| formula | theory | remark | result |
|---|---|---|---|
| gas-phase reaction cyclo[CH2CH2CH2CH2CH2CH2CHCH] → cyclo[CH2CH2CH2CH2CHCHCHCH] + H2 | ωB97M-V//PBE0-D3(BJ) | not checked against measurements | ΔH_rxn at 298 K 94.1 kJ/mol |
| gas-phase reaction SbH2(NH2) → SbH + NH3 | CCSD(T)//PBE0-D3(BJ) | not checked against measurements | heat of reaction at 298 K (ΔH, negative if exothermic) 62.5 kJ/mol |
| gas-phase formation of BCl2SiCl3 and HCl from BCl3 and SiHCl3 by silylation | ωB97M-V//ωB97X-D3(BJ) | not checked against measurements | heat of reaction ΔH at 298 K 90.4 kJ/mol; reaction free energy ΔG at 100 °C and 1 bar 92.3 kJ/mol; reaction free energy ΔG at 200 °C and 1 bar 93.5 kJ/mol; reaction free energy ΔG at 300 °C and 1 bar 94.8 kJ/mol; reaction free energy ΔG at 400 °C and 1 bar 96.0 kJ/mol |
| gas-phase reaction C2H4 → C2H2 + H2 | CCSD(T)//PBE0-D3(BJ) | not checked against measurements | ΔH_rxn at 298 K 177.7 kJ/mol |